compound	symmetry	functional	remark	formation enthalpy [eV atom⁻¹]
monoclinic PbGe2Cl6	C2/m	PBEsol	-	-0.92
orthorhombic SbNO2Cl6	Cmmm	SevenNet-l3i5+D3(BJ) (machine-learned potential)	-	-0.50
rhombohedral ScFeO3	R-3c	LDA	doubtful: it includes the strain energy of another functional's geometry	-2.65
tetragonal W8Pt	I4/mmm	PBEsol	-	0.10
trigonal Ir2CoNiSi2	P3m1	PET-OMat-S (machine-learned potential)	-	-0.40
orthorhombic Mo2NiCuAl4	Amm2	PBEsol	-	-0.23
β-CuCNS	P63mc	SevenNet-0 (machine-learned potential)	-	0.09
Ti4MoIr3	I4/mmm	HSE06	-	-0.95
VCo3Ni2	C2/m	PBEsol	doubtful	-0.10
orthorhombic C2N2Te3	Pnma	r2SCAN+D3(BJ)	-	0.49
trigonal AlBiO3	P-3m1	MACE-MPA-0 (machine-learned potential)	-	-1.80
HSbTe2	C2/m	LDA	-	0.04